compound, space group, method, result
monoclinic barium copper nitride (Ba8CuN2), C2/m, r2SCAN+rVV10, "plasma frequency ωp 1.31 eV; rms Fermi velocity ⟨v_F²⟩^(1/2) 2.37 ×10⁵ m/s; ρλ 74.2 ×10⁻¹⁶ Ω m²; smallest principal plasma frequency 1.15 eV; ωp,max 1.59 eV; ρλ along the most favorable axis 55.5 ×10⁻¹⁶ Ω m²"
orthorhombic TaNb3W2Mo6 intermetallic, Immm, r²SCAN, "plasma frequency ωp 6.62 eV; rms Fermi velocity ⟨v_F²⟩^(1/2) 7.79 ×10⁵ m/s; ρλ 9.52 ×10⁻¹⁶ Ω m²; smallest principal plasma frequency 6.27 eV; ωp,max 6.87 eV; ρλ along the most favorable axis 9.01 ×10⁻¹⁶ Ω m²"
monoclinic Mn7Ru6 intermetallic, C2, r²SCAN, "plasma frequency ωp 1.33 eV; rms Fermi velocity ⟨v_F²⟩^(1/2) 1.16 ×10⁵ m/s; ρλ 36.3 ×10⁻¹⁶ Ω m²; smallest principal plasma frequency 0.99 eV; ωp,max 1.79 eV; ρλ along the most favorable axis 21.8 ×10⁻¹⁶ Ω m²"
hexagonal TbZnSn intermetallic, P63/mmc, r²SCAN, "plasma frequency ωp 2.31 eV; rms Fermi velocity ⟨v_F²⟩^(1/2) 5.58 ×10⁵ m/s; ρλ 53.2 ×10⁻¹⁶ Ω m²; smallest principal plasma frequency 1.72 eV; ωp,max 2.56 eV; ρλ along the most favorable axis 44.0 ×10⁻¹⁶ Ω m²"
Ni2MnPtO8, P2/m, r2SCAN+U, "plasma frequency ωp 1.89 eV; rms Fermi velocity ⟨v_F²⟩^(1/2) 2.23 ×10⁵ m/s; ρλ 34.1 ×10⁻¹⁶ Ω m²; smallest principal plasma frequency 1.44 eV; ωp,max 2.47 eV; ρλ along the most favorable axis 21.8 ×10⁻¹⁶ Ω m²"
BaMg2PdZn, P4/mmm, r²SCAN, "plasma frequency ωp 3.59 eV; rms Fermi velocity ⟨v_F²⟩^(1/2) 4.86 ×10⁵ m/s; ρλ 20.2 ×10⁻¹⁶ Ω m²; smallest principal plasma frequency 3.46 eV; ωp,max 3.84 eV; ρλ along the most favorable axis 18.8 ×10⁻¹⁶ Ω m²"
orthorhombic ScZr2Ni intermetallic, Cmcm, r²SCAN, "plasma frequency ωp 2.82 eV; rms Fermi velocity ⟨v_F²⟩^(1/2) 2.56 ×10⁵ m/s; ρλ 16.5 ×10⁻¹⁶ Ω m²; smallest principal plasma frequency 2.52 eV; ωp,max 3.14 eV; ρλ along the most favorable axis 13.2 ×10⁻¹⁶ Ω m²"
orthorhombic Ti3FeRh2 intermetallic, Cmmm, r²SCAN, "plasma frequency ωp 4.38 eV; rms Fermi velocity ⟨v_F²⟩^(1/2) 3.81 ×10⁵ m/s; ρλ 10.2 ×10⁻¹⁶ Ω m²; smallest principal plasma frequency 3.81 eV; ωp,max 4.76 eV; ρλ along the most favorable axis 8.68 ×10⁻¹⁶ Ω m²"
orthorhombic HfZrTiIr intermetallic, Imm2, r²SCAN, "plasma frequency ωp 3.70 eV; rms Fermi velocity ⟨v_F²⟩^(1/2) 3.57 ×10⁵ m/s; ρλ 14.0 ×10⁻¹⁶ Ω m²; smallest principal plasma frequency 2.61 eV; ωp,max 4.82 eV; ρλ along the most favorable axis 8.37 ×10⁻¹⁶ Ω m²"
La2Pd4GeAs3, P-4m2, r²SCAN, "plasma frequency ωp 3.65 eV; rms Fermi velocity ⟨v_F²⟩^(1/2) 5.10 ×10⁵ m/s; ρλ 20.6 ×10⁻¹⁶ Ω m²; smallest principal plasma frequency 2.62 eV; ωp,max 4.07 eV; ρλ along the most favorable axis 16.4 ×10⁻¹⁶ Ω m²"
monoclinic NiGeTe, P21/c, r²SCAN, "plasma frequency ωp 2.20 eV; rms Fermi velocity ⟨v_F²⟩^(1/2) 3.89 ×10⁵ m/s; ρλ 41.6 ×10⁻¹⁶ Ω m²; smallest principal plasma frequency 2.05 eV; ωp,max 2.32 eV; ρλ along the most favorable axis 37.1 ×10⁻¹⁶ Ω m²"
NiRh8, I4/mmm, r²SCAN, "plasma frequency ωp 4.90 eV; rms Fermi velocity ⟨v_F²⟩^(1/2) 2.96 ×10⁵ m/s; ρλ 6.73 ×10⁻¹⁶ Ω m²; smallest principal plasma frequency 4.89 eV; ωp,max 4.92 eV; ρλ along the most favorable axis 6.50 ×10⁻¹⁶ Ω m²"
orthorhombic Hf2Zr3Cu3 intermetallic, Immm, r²SCAN, "plasma frequency ωp 3.01 eV; rms Fermi velocity ⟨v_F²⟩^(1/2) 2.93 ×10⁵ m/s; ρλ 17.4 ×10⁻¹⁶ Ω m²; smallest principal plasma frequency 2.41 eV; ωp,max 3.40 eV; ρλ along the most favorable axis 14.4 ×10⁻¹⁶ Ω m²"
tetragonal MgCrIn5 intermetallic, P4/mmm, r²SCAN, "plasma frequency ωp 5.34 eV; rms Fermi velocity ⟨v_F²⟩^(1/2) 8.03 ×10⁵ m/s; ρλ 14.9 ×10⁻¹⁶ Ω m²; smallest principal plasma frequency 5.19 eV; ωp,max 5.61 eV; ρλ along the most favorable axis 13.5 ×10⁻¹⁶ Ω m²"
tetragonal strontium palladium gallium silicide (Sr2Pd3Ga4Si), P-4m2, r²SCAN, "plasma frequency ωp 4.47 eV; rms Fermi velocity ⟨v_F²⟩^(1/2) 5.69 ×10⁵ m/s; ρλ 14.7 ×10⁻¹⁶ Ω m²; smallest principal plasma frequency 2.17 eV; ωp,max 5.25 eV; ρλ along the most favorable axis 10.8 ×10⁻¹⁶ Ω m²"
hexagonal Ba4Ir2CuZn intermetallic, P-6m2, r2SCAN+rVV10, "plasma frequency ωp 2.17 eV; rms Fermi velocity ⟨v_F²⟩^(1/2) 3.01 ×10⁵ m/s; ρλ 33.6 ×10⁻¹⁶ Ω m²; smallest principal plasma frequency 1.97 eV; ωp,max 2.27 eV; ρλ along the most favorable axis 31.5 ×10⁻¹⁶ Ω m²"
tetragonal platinum aluminum germanide (PtAl4Ge), P4/mmm, r²SCAN, "plasma frequency ωp 4.01 eV; rms Fermi velocity ⟨v_F²⟩^(1/2) 7.84 ×10⁵ m/s; ρλ 26.4 ×10⁻¹⁶ Ω m²; smallest principal plasma frequency 3.91 eV; ωp,max 4.06 eV; ρλ along the most favorable axis 25.4 ×10⁻¹⁶ Ω m²"
orthorhombic YScZn10 intermetallic, Pmmm, r²SCAN, "plasma frequency ωp 4.95 eV; rms Fermi velocity ⟨v_F²⟩^(1/2) 6.97 ×10⁵ m/s; ρλ 14.7 ×10⁻¹⁶ Ω m²; smallest principal plasma frequency 4.61 eV; ωp,max 5.54 eV; ρλ along the most favorable axis 12.6 ×10⁻¹⁶ Ω m²"
hexagonal barium magnesium platinum oxide (Ba3MgPt2O9), P63/mmc, r²SCAN, "plasma frequency ωp 1.07 eV; rms Fermi velocity ⟨v_F²⟩^(1/2) 1.31 ×10⁵ m/s; ρλ 61.6 ×10⁻¹⁶ Ω m²; smallest principal plasma frequency 0.82 eV; ωp,max 1.46 eV; ρλ along the most favorable axis 37.0 ×10⁻¹⁶ Ω m²"
hexagonal zirconium molybdenum antimonide (Zr6MoSb2), P-62m, r²SCAN, "plasma frequency ωp 2.39 eV; rms Fermi velocity ⟨v_F²⟩^(1/2) 2.78 ×10⁵ m/s; ρλ 24.9 ×10⁻¹⁶ Ω m²; smallest principal plasma frequency 1.81 eV; ωp,max 3.25 eV; ρλ along the most favorable axis 13.5 ×10⁻¹⁶ Ω m²"
tetragonal strontium rhodium bismuth antimonide (Sr2Rh4Bi3Sb), P-4m2, r²SCAN, "plasma frequency ωp 3.70 eV; rms Fermi velocity ⟨v_F²⟩^(1/2) 4.92 ×10⁵ m/s; ρλ 18.5 ×10⁻¹⁶ Ω m²; smallest principal plasma frequency 1.90 eV; ωp,max 4.33 eV; ρλ along the most favorable axis 13.4 ×10⁻¹⁶ Ω m²"
Cr3FeAs4, P2/m, r²SCAN, "plasma frequency ωp 3.08 eV; rms Fermi velocity ⟨v_F²⟩^(1/2) 4.73 ×10⁵ m/s; ρλ 26.7 ×10⁻¹⁶ Ω m²; smallest principal plasma frequency 2.59 eV; ωp,max 3.36 eV; ρλ along the most favorable axis 23.3 ×10⁻¹⁶ Ω m²"
cubic palladium copper phosphide (PdCuP), F-43m, r²SCAN, plasma frequency ωp 7.59 eV; rms Fermi velocity ⟨v_F²⟩^(1/2) 8.15 ×10⁵ m/s; ρλ 7.00 ×10⁻¹⁶ Ω m²
tetragonal yttrium iridium copper germanide (YIrCuGe2), I-4m2, r²SCAN, "plasma frequency ωp 4.49 eV; rms Fermi velocity ⟨v_F²⟩^(1/2) 4.25 ×10⁵ m/s; ρλ 12.8 ×10⁻¹⁶ Ω m²; smallest principal plasma frequency 3.84 eV; ωp,max 5.55 eV; ρλ along the most favorable axis 8.82 ×10⁻¹⁶ Ω m²"